Simulation summary

We ran MACE-MPA-0 (machine-learned potential) on the neutral Li interstitial (Li_i) in TaNbO5 (Pm) (28-atom cell, from the pure elements) (remark: doubtful) and found that its formation energy E_f is -2.0 eV.